Calculated properties

With PBE0-D3(BJ)//ωB97X-D3(BJ), we obtain for the gas-phase dissociative electron attachment e⁻ + MoOCl(OEt) → MoOCl + OEt⁻ (remark: not checked against measurements) an E_th (thermochemical, 0 K) of 2.51 eV. With r²SCAN ΔSCF on r²SCAN+rVV10 geometries, we obtain for a C atom (in C6H15O3Si; bonded to 3 H and C; 2.7 Å above the adsorbate-free surface's top heavy atom) of reacted Si(OEt)4 (split into C6H15O3Si (on Ir and O) and C2H5O (on Ir)) on Ir(111), with a quarter layer of O in fcc hollows (2×2) (coverage 0.98 per nm²) (remark: its lab check passed, but had no case like this; other products may be lower) a C 1s binding energy (referenced to the Fermi level, calibrated to one measured line) of 284.16 eV. Calculations on ruthenium (404̄3) in #194 (miscut from (101̄1), no reconstruction, short first interlayer spacing on the terrace, lowest-energy step-edge termination (PBEsol), minimum coordination number 8 at Ru) with RPBE on rescaled PBEsol geometries (remark: not checked against measurements) yield a surface energy σ of 2.73 J m⁻². With transition-state theory with Eckart tunneling on CCSD(T)//ωB97X-D3(BJ), we obtain for PtCl₂(CO)₂ + CH₃OH → Pt(CH₃O)Cl(CO)₂ + HCl (gas-phase protonolysis) (remark: the same calculation in ωB97M-V missed its lab check on rates; one step's saddle wasn't found in DFT; its basis overbinds saddles with such heavy atoms, so the barrier is probably too low) a log10 of the high-pressure-limit rate constant (cm³ molecule⁻¹ s⁻¹) at 100 °C of -28.6, a log10 of the high-pressure-limit rate constant (cm³ molecule⁻¹ s⁻¹) at 200 °C of -25.6, a log10 of the high-pressure-limit rate constant (cm³ molecule⁻¹ s⁻¹) at 300 °C of -23.6 and a log10 of the high-pressure-limit rate constant (cm³ molecule⁻¹ s⁻¹) at 400 °C of -22.2. With PBEsol ΔSCF on r²SCAN+rVV10 geometries, we obtain for a C atom (in a molecule with no bond to the surface; bonded to 3 H and C; one of 2 alike) of intact adsorbed acetone on (101)-oriented α-cristobalite SiO₂ with a single-silanol surface concentration of 4.9 × 10¹⁴ cm⁻² (coverage 0.61 × 10¹⁴ cm⁻²) (remark: its lab check passed, but had no case like this) a C 1s BE (vs. E_vac of the adsorbate-free surface, one-point calibration to experiment) of 291.13 eV. Calculations on W interstitial in a-TiN (initial guess: largest voids, structure relaxed, mean across sites) with RPBE on r²SCAN geometries (remark: not checked against measurements; a learned potential made the glass; the glass settled further at some sites) yield a solution energy referenced to bulk W of 1.56 eV. With PBEsol, we obtain for cleavage through a sheet of Pd on Fe sites in the (110) plane of Fe in Im-3m (4.55 Pd per nm² or 1 per 4 primitive cells of the plane, neutral cell, cut between atomic planes 1.97 Å apart, with Pd on the relaxed surface after cleaving) a workfunction (of the face with Pd) of 4.99 eV. Calculations on gaseous Hf(NMe2)2(OEt) (name: bis(dimethylamido)(ethoxo)hafnium) with ωB97M-V without VV10//ωB97X-D3(BJ) yield a dipole moment μ of 0.40 D. Calculations on boron-doped wurtzite GaN (4.17% of cation sites) ((0001) film, equibiaxial strain 0%, one SQS realization (Ga₄₆B₂N₄₈), single polarization domain) with LDA (remark: not checked against measurements) yield a piezoelectric tensor component e33 of 0.78 C m⁻², a piezoelectric tensor component e31 of -0.45 C m⁻², a piezoelectric tensor component e15 of -0.30 C m⁻² and an e31,f piezoelectric coefficient of a substrate-clamped film of -0.64 C m⁻². With rev-vdW-DF2, we obtain for the reaction Al(Me-amd)(CH3)* → Al(Me-amd)* + CH3* on Rh(111) (Me-amd: N,N'-dimethylacetamidinate) (remark: this method puts whole depositions too far uphill) a ΔE of reaction with adsorbates at infinite separation of 0.37 eV. Calculations on the reaction Hf(NMe2)4 → C8H23HfN4* + H* (by C-H scission; Hf(NMe2)4 = tetrakis(dimethylamido)hafnium) at a full inhibitor layer of benzenethiol (bound by PhSH → C6H5* + S* + ½ H2; 2.0 per nm²), less one molecule per cell, on W (110), bare (1.48 nm² supercell, gas pressure 10 Pa) with transition-state theory on optB88-vdW//r²SCAN+rVV10 (remark: not checked against measurements; assumes that the H is carried off; with estimated vibrations) yield a log10 of the net turnover frequency in s⁻¹ at 150 °C, neglecting competing reactions of 3.8, a log10 of the net turnover frequency in s⁻¹ at 250 °C, neglecting competing reactions of 2.0 and a log10 of the net turnover frequency in s⁻¹ at 350 °C, neglecting competing reactions of 0.6. With harmonic transition-state theory on r²SCAN+rVV10//rev-vdW-DF2, we obtain for the reaction H2* → 2 H* on Al/Sc-terminated Al3Sc(111) precovered with 13.8 N per nm² (supercell area of 1.16 nm²) (remark: the same calculation in rev-vdW-DF2 missed its lab check on clean surfaces' barriers; the surface itself rearranges; the layer rearranges into a lower form than its reference; counts from the reactant's rearranged layer; the layer is metastable) a log10(k_f/s⁻¹) at 200 °C of 4.3, a log10(k_f/s⁻¹) at 300 °C of 5.3, a log10(k_f/s⁻¹) at 400 °C of 6.0 and a log10 of the reverse reaction rate per site in s⁻¹ at unit coverages and 300 °C of -8.5. With r²SCAN+rVV10//PBE0-D3(BJ), we obtain for the gas-phase reaction AlH2(acac) → AlH(CH3C(O)CHC(CH2)O) + H2 (acac: acetylacetonate) (remark: the same calculation in ωB97M-V missed its lab check) a heat of reaction, ΔH, at 298 K of 122.4 kJ/mol. Calculations on amorphous HfN (melt-quenched, atoms at rest) with PBEsol + Kubo-Greenwood (remark: the same calculation in r2SCAN missed its lab check on glasses; the true value may be far higher, owing to localization; a learned potential made the glass) yield a ρ_res of 390 μΩ-cm. Calculations on a shorted capacitor of polar (Pca21) Hf0.5Zr0.5O2 (001) between IrAl(110) electrodes (8 cation planes thick, ordered alloy, CsCl-type IrAl strained to fit the film, abrupt single-domain model, polarization counted from cubic fluorite, polarized from bottom to top, with one O moved from the film's outermost layer into the electrode at the bottom interface, one per 79 Å², neutral cell) with r²SCAN+rVV10 (remark: not checked against measurements) yield a distance from the moved O to the nearest Al (after relaxation) of 1.76 Å. With r²SCAN+rVV10, we obtain for O vacancy in the vicinity of the a-In₂O₃/a-HfO₂ interface (2.4 Å into the amorphous In2O3 from interface 1, total charge 0, reaction: the O vacancy + H2 → 2 H on its cations) (remark: one path at one site in one model; a route with other bond changes is lower; may include a change elsewhere in the stack; not checked against measurements) an E_a,rev of 0.99 eV. Calculations on the bcc Mo(110)/Mo(110) interface with 7.1 × 10¹⁴ S atoms/cm² between the two sides (lower layer first, close-packed rows parallel) with r²SCAN + Landauer transport (remark: this method missed its lab check on sharp joins of pure metals; an idealized interface) yield an areal resistance of 0.923 fΩ m², an average reflection probability R of 51.7 % and a G/A (Landauer) of 0.5596 ×10¹⁵ S/m². With DD-r²SCAN, we obtain for a complex of a vacant Cu site and an interstitial H atom (Va_Cu–Hᵢ) in cuprite (cuprous oxide) (most stable configuration of each charge state) (remark: not checked against measurements) a minimum principal component of the elastic dipole tensor for q = 0 (positive = expansive) of -12.9 eV, a second-largest principal component of the elastic dipole tensor for charge state 0 (positive if the defect expands the lattice) of -10.8 eV and an elastic dipole tensor, max. principal value (q = 0, > 0 for expansion) of -10.8 eV. Calculations on the gas-phase reaction [InCl2(NEtMe)]2 → 2 InCl2(NEtMe) with r²SCAN-D4//PBE0-D3(BJ) (remark: not checked against measurements) yield a reaction enthalpy for dissociation at 298 K of 243.6 kJ/mol. Calculations on adsorbed HfCl₄ on bare Cu(100) (intact molecule, surface coverage 0.99 nm^-2) with rev-vdW-DF2 yield a shortest Hf(adsorbate)-Cu(surface) bond length of 2.46 Å. Calculations on gas-phase TeI₃ fragmenting into TeI₂ and atomic iodine with ωB97M-V//ωB97X-D3(BJ) (remark: not checked against measurements) yield a bond dissociation energy D_0 of 0.41 eV. Calculations on an O atom (bonded to 1 In and 3 Ga; 2.99 Å from the defect) at an O vacancy (charge +2; the missing O was bonded to 1 In, 2 Ga and 1 Zn; nearest metals Ga at 2.2 Å, Ga at 2.2 Å, In at 2.3 Å, Zn at 2.7 Å and In at 3.3 Å) in am-InGaZnO₄ with HSE06 on r²SCAN geometries (remark: such values missed their lab check; a learned potential made the glass) yield a NQCC C_Q for ¹⁷O of 3.09 MHz. With PBE0-D3(BJ)//ωB97X-D3(BJ), we obtain for the gas-phase dissociation Si2H6 → SiH3 + SiH3 (remark: not checked against measurements) a bond dissociation energy D_0 of 3.16 eV. With rev-vdW-DF2, we obtain for Ni(acac)2 adsorbed on Al/Ni-terminated NiAl(110) precovered with 12.2 Al per nm² (1.64 nm² cell, acac: acetylacetonate) (remark: an adsorbed state may be short-lived) a Bader charge on the adsorbate (net) of -4.86 e, a work function change upon adsorption, ΔΦ of -0.71 eV and a largest harmonic frequency of the adsorbed species of 3063 1/cm.